DFT results

With HSE, we obtain for interstitial H near the a-SiO₂/a-InGaZnO₄ interface (depth of 1.9 Å in amorphous InGaZnO₄ from interface 2, 1 O neighbor(s) in charge state +1, 1 O neighbor(s) in charge state -1) (remark: one site in one model; a metastable level; the glass itself may hold the carrier; the H stays a proton, with its electrons on the stack's own atoms; this method missed its lab check; includes rebonding) a vertical level above valence band of amorphous InGaZnO4 (charge 0 to -1) of 3.53 eV, a relaxation energy after the vertical transition (charge 0 to -1) of 1.39 eV, a vertical level above valence band of amorphous InGaZnO4 (charge -1 to 0) of 0.75 eV, a relaxation energy after the vertical transition (charge -1 to 0) of 1.40 eV and a mass-weighted displacement ΔQ between the charge states (0/-1) of 7.1 amu^½ Å.

Calculations on the reaction O-H* + Si(nPr)Cl3 → O-Si(nPr)Cl2* + HCl (first ligand exchange) on monoclinic HfO₂(-111) with hydroxyl coverages of 2.3 OH/nm² (terminal) and 2.3 OH/nm² (bridging) (1.31 nm² surface cell) with RPBE//r2SCAN+rVV10 (remark: not checked against measurements; that state lies past the path's highest saddle) yield an adsorption energy before reaction (negative if bound) of 0.26 eV.

Calculations on the gas-phase dissociative ionization e⁻ + Mo(O)HCl → MoHCl + O⁺ + 2 e⁻ with PBE0-D3(BJ)//ωB97X-D3(BJ) (remark: not checked against measurements) yield a thermochemical threshold energy at 0 K of 20.23 eV.

Calculations on gaseous B(CF3)2⁻ (triplet, anion of: bis(trifluoromethyl)boron) with B2GP-PLYP-D3(BJ)//ωB97X-D3(BJ) (remark: a ground state's spin is unsure) yield an electronic energy of the singlet relative to the triplet of 0.16 eV.

With r2SCAN ΔSCF on r2SCAN+rVV10 geometries, we obtain for a C atom (in C6H14NSi; bonded to 2 H, N and C; one of 2 alike) of the adsorbed product of the step O-H* + SiMe3(NC4H8) → O-SiMe2(NC4H8)* + CH4 on OH-terminated α-cristobalite SiO₂(101) bearing 4.9 single Si–OH groups per square nanometer (surface coverage 0.61 nm⁻²) (remark: not checked against measurements; the product may have lower forms) a core-level C 1s binding-energy shift (relative to C bonded to 2 H, N and C in gaseous SiMe3(NC4H8)) of 0.08 eV, an initial-state part of the C 1s shift (relative to C bonded to 2 H, N and C in gaseous SiMe3(NC4H8)) of 0.74 eV and a final-state (screening) part of the C 1s shift (relative to C bonded to 2 H, N and C in gaseous SiMe3(NC4H8)) of -0.66 eV.

With BEEF-vdW + harmonic transition-state theory on rescaled rev-vdW-DF2 geometries and vibrations, we obtain for oxygen outdiffusion at the ruthenium (0001) surface (1.7 × 10¹⁴ O atoms/cm², migration from the most favorable site 2.15–4.3 Å deep to the most favorable one no deeper than 2.15 Å) a log10 of the rate constant in s⁻¹ (200 °C) of -6.4, a log10 of the rate constant in s⁻¹ (300 °C) of -3.0 and a log10 of the rate constant in s⁻¹ (400 °C) of -0.6.

Calculations on CO₂⁻ formation by gas-phase elimination of atomic H from O₂CH⁻ (parent molecule: the neutral radical of the formato ligand) with ωB97M-V//ωB97X-D3(BJ) (remark: not checked against measurements) yield a dissociation energy at 0 K of 3.46 eV.

Calculations on a N interstitial defect (Nᵢ) in β-gallium(III) oxide (C2/m) (charge 0, spin 1/2, about C1 symmetry, nucleus: O with 1 N at 1.32 Å and 1 Ga at 1.90 Å, 1.32 Å from the atom with the most spin) with r2SCAN on HSE06 geometries (remark: the sign means little, as η is near 1) yield a quadrupole coupling eQVzz/h of ¹⁷O of 10.8 MHz.

With B2GP-PLYP-D3(BJ)//ωB97X-D3(BJ), we obtain for the electron-impact fragmentation of TaCl(OH) gas into the positive ion TaCl⁺ and the negative ion OH⁻ (remark: not checked against measurements; a ground state's spin is unsure) a thermochemical threshold energy at 0 K of 11.36 eV.

With r2SCAN on r2SCAN+rVV10 geometries, we obtain for a Cl atom (bonded to 3 Mo of the surface) of reacted AlMe2Cl (split into C2H6Al (on Mo) and Cl (on Mo)) on bare Mo(110) surface (surface coverage 0.89 nm⁻²) (remark: other products may be lower) a Bader charge of Cl (ground state) of -0.66 e, a Bader charge of Cl (with the core hole, counting its charge) of -0.13 e and an adsorbate's gain of Bader electrons with the core hole (which overstates the charge transfer) of 0.52.

Calculations on Nb(N(CH₃)₂)2 adsorbed on the Si-terminated NbSi₂(10-12) surface with RPBE//rev-vdW-DF2 (remark: the same calculation in rev-vdW-DF2 missed its lab check) yield a formation energy (against Nb(s), CH4(g), NH3(g) and H2(g)) of 3.38 eV.

With r2SCAN+rVV10 with HSE06 band edges + a hydrogenic model with r2SCAN's band mass, we obtain for Ge on Te's site in trigonal Te (P3121) (remark: an unsure finite-size correction; not converged with the cell's size; spin-orbit coupling matters here, and is left out; this method missed its lab check) a transition level above valence band (0/-1) of 0.00 eV and a transition level below conduction band (0/-1) of 0.61 eV.

Calculations on the aqueous GeCl₂(OH)-OGeH₃ + HF reaction (Ge–O cleavage, GeO₂ cluster model) (3 additional explicit water molecules, 1 M etchant, associative mechanism) with r2SCAN-D4/SMD//B3LYP-D4 (remark: this method missed its lab check; the change with temperature is unreliable; the vibrations don't confirm a saddle) yield a log10 of the Eyring rate per bond in s⁻¹ (80 °C, 1 mol/L of etchant) of 5.7.

Calculations on an O atom (bonded to C, and to Zr of the surface; accepting an H bond from O) of intact adsorbed acetylacetone (enol) on bare monoclinic-phase ZrO₂ (-111) substrate (surface coverage 0.75 nm⁻²) with r2SCAN ΔSCF on r2SCAN+rVV10 geometries (remark: not checked against measurements; at best metastable, as a reacted form is lower) yield a core-level O 1s binding-energy shift (relative to O bonded to C in gaseous Hacac) of -1.27 eV, an initial-state part of the O 1s shift (relative to O bonded to C in gaseous Hacac) of 0.19 eV and a final-state (screening) part of the O 1s shift (relative to O bonded to C in gaseous Hacac) of -1.46 eV.

Calculations on a surface In atom (bonded to 4 O, and to Cl of the adsorbate; 1.1 Å below the adsorbate-free surface's top heavy atom) beside intact adsorbed ZnCl2 on bare amorphous InGaZnO₄ substrate (surface coverage 0.86 nm⁻²) with PBEsol ΔSCF on r2SCAN+rVV10 geometries (remark: its lab check passed, but had no case like this; one small patch, and a learned potential made the glass) yield a core-level In 3d5/2 binding-energy shift (relative to the substrate's own line) of 0.18 eV.

With HSE06 + Boltzmann transport with a constant mean free path, we obtain for SnNi₂Hf₂ (P4/mbm) (structure optimized with r2SCAN) (remark: not checked against measurements) a transverse orbital magnetoresistance Δρ/ρ (averaged over three axes, with field times mean free path at 100 T nm) of 1.2 %, a transverse orbital magnetoresistance Δρ/ρ (averaged over three axes, with field times mean free path at 1000 T nm) of 30 %, a longitudinal orbital magnetoresistance Δρ/ρ (averaged over three axes, with field times mean free path at 100 T nm) of 0.88 % and a longitudinal orbital magnetoresistance Δρ/ρ (averaged over three axes, with field times mean free path at 1000 T nm) of 18 %.

With PBE0-D3(BJ)//ωB97X-D3(BJ), we obtain for the gas-phase dissociative electron attachment e⁻ + PH(iPr) → P(iPr)⁻ + H (remark: not checked against measurements) a thermochemical threshold energy at 0 K of 2.43 eV.

With RPBE + defect scattering theory, we obtain for a native W interstitial (Wᵢ) in pentatungsten trisilicide (I4/mcm) (displacing one Si atom from its lattice site) (remark: not checked against measurements; less reliable, as a host atom has left its site; spin-orbit coupling would change it) a residual resistivity in the dilute limit (averaged over directions) of 127 μΩ cm per at.%.

Calculations on Al_La–V_La defect complex in LaAl₂ (Fd-3m) with r²SCAN (remark: this method missed its lab check on diffusion in compounds) yield an effective formation energy (stoichiometric crystal at 300 °C) of 3.10 eV.

With PBEsol on HSE06 geometries, we obtain for a vacancy on the Mg sublattice (V(Mg)) in magnesia (charge 0, spin 1, about D4h symmetry, nucleus: O with 6 Mg at 2.08 to 2.15 Å, 2.94 Å from the atom with the most spin, mean of 8 alike) (remark: HSE06, which gave the structure, may spread the hole too far) an isotropic ¹⁷O hyperfine coupling a of -0.56 MHz, an axial ¹⁷O hyperfine coupling b (A∥ = a + 2b) of -2.88 MHz, a quadrupole coupling eQVzz/h of ¹⁷O of -0.66 MHz and a net spin on the atom (in its Voronoi cell) of 0.036 electrons.

Calculations on the etch step *NbCl + *Cl → NbCl2(g) (the Nb is an adatom, and takes Cl from the terrace) on Nb(110) + 3.3 Cl nm⁻² (terrace) (1.23 nm² surface cell) with r2SCAN+rVV10 (remark: not checked against measurements; the open-shell product is less sure; the saddle may be that of another motion) yield an overall barrier (largest rise from any state to a later one, desorption included) of 5.36 eV.

Calculations on the gas-phase ion-pair formation e⁻ + SiMe2(OEt) → SiMe(OEt)⁺ + CH3⁻ + e⁻ with PBE0-D3(BJ)//ωB97X-D3(BJ) (remark: not checked against measurements) yield a thermochemical threshold energy at 0 K of 10.05 eV.

With ωB97M-V//ωB97X-D3(BJ), we obtain for the gas-phase dissociative electron attachment e⁻ + InMe2(NiPr2) → InMe2 + NiPr2⁻ (remark: not checked against measurements) a thermochemical threshold energy at 0 K of 1.95 eV.

With HSE, we obtain for the divacancy (V(Si)–V(Si)) in silicon (spin-polarized, total moment 1 μB at charge state -1 and 0 μB at charge state -2) (remark: the spin is unsure; may be a broken-symmetry spin state; such values missed their lab check) a relaxation energy (charge -1, from the geometry of charge -2) of 0.17 eV, a Huang Rhys factor (charge -1, from the geometry of charge -2) of 13, an effective phonon energy (charge -1, along the -1/-2 configuration coordinate) of 13 meV, a relaxation energy (charge -2, from the geometry of charge -1) of 0.20 eV, a Huang Rhys factor (charge -2, from the geometry of charge -1) of 15 and an effective phonon energy (charge -2, along the -1/-2 configuration coordinate) of 14 meV.

With r2SCAN on r2SCAN+rVV10 geometries, we obtain for a C atom (in C5H7O2; bonded to O and 2 C; one of 2 alike) of reacted acetylacetone (enol) (split into C5H7O2 (on Zn) and H (on O)) on hydroxylated wurtzite ZnO(0001), with 5.6 bridging OH per nm² (coverage 0.92 per nm²) (remark: the slab has an unscreened polarization field; other products may be lower; less sure, as electrons probably drifted into a level that the hole pulls down) a Bader charge of C (with the core hole, counting its charge) of -0.37 e and an adsorbate's gain of Bader electrons with the core hole (which overstates the charge transfer) of 0.27.

With ωB97M-V/SMD//B3LYP-D4, we obtain for the first transition state in the aqueous cleavage of the Si-Si bond of SiH(SiH3)2-SiH3 (a cluster model of silicon) by two HF (3 further explicit waters, etchant at 1 mol/L, its parts already together, associative path; at this point: Si-F forms and 2 H transfers) a Si-Si Wiberg bond order (bond to the leaving group) of 0.98, an intrinsic atomic orbital charge on the central Si of 0.26 e, an intrinsic atomic orbital charge on the leaving Si of 0.38 e and a Si-F Wiberg bond order (forming bond) of 0.18.

With LAK with a full core hole on r2SCAN geometries, we obtain for an O atom (neighbours Ga at 1.87 Å (which has 4 O), Zn at 2.01 Å (5 O), Zn at 2.02 Å (4 O), Zn at 2.09 Å (4 O)) in amorphous InGaZnO_x (In/Ga/Zn molar ratio 1/1/4) (quenched structure 3, no defects, broadening of 1 eV, energy axis shifted so the ZnO peak matches experiment) (remark: not checked against measurements; a learned potential made the glass) a peak cross-section of the O K-edge absorption (1st of 3 peaks) of 1.24 Mb, a peak cross-section of the O K-edge absorption (2nd of 3 peaks) of 0.73 Mb and a peak cross-section of the O K-edge absorption (3rd of 3 peaks) of 0.50 Mb.

With GGA-PBEsol, we obtain for Pca2₁ HfO₂ with 3.12% Co on cation sites, compensated by vacancies on 1.56% of O sites (fully relaxed Hf₃₁CoO₆₃ supercell, one special quasi-random structure) a mean static permittivity (at fixed strain) of 22.2, a static permittivity along the long axis a (at fixed strain) of 19.9, a static permittivity along b (at fixed strain) of 24.0 and a static permittivity along the polar axis c (at fixed strain) of 22.7.

With r²SCAN, we obtain for the (11-20) IDB* in zinc sulphide (P6₃mc) (after in-plane rigid-body translation from the ideal structure, repeat period 30 Å) (remark: not checked against measurements; a shift away from the gap comes only from the repetition) a calculated band gap narrowing of -0.016 eV, a valence band edge relative to the perfect crystal's of 0.002 eV and a conduction band edge relative to the perfect crystal's of 0.018 eV.

With r²SCAN, we obtain for a Ga atom (bonded to 4 O at 1.83 to 1.86 Å) in amorphous In-Ga oxide (In:Ga = 3:1) (defect-free, quenched sample 3) (remark: such values missed their lab check; a learned potential made the glass) a quadrupole coupling C_Q of ⁷¹Ga of -13.7 MHz and a field-gradient asymmetry η of 0.44.

Calculations on the gas-phase dissociative electron attachment e⁻ + AsHEt → AsH⁻ + C2H5 with ωB97M-V//ωB97X-D3(BJ) (remark: not checked against measurements) yield a thermochemical threshold energy at 0 K of 1.35 eV.

With ωB97X-D3(BJ), we obtain for the TS for the gas-phase reaction of HCl with SiH(OSiH₃)₃ to give H₂ and SiCl(OSiH₃)₃ (singlet path; second reactant: a molecular model of a hydride; surface modeled: silica) a H-Cl distance (breaking bond) of 1.80 Å, a H-Cl Mayer bond order (breaking bond) of 0.21, a Si-H distance (breaking bond) of 1.73 Å, a Si-H Mayer bond order (breaking bond) of 0.37, a H-H distance (forming bond) of 0.86 Å and a H-H Mayer bond order (forming bond) of 0.53.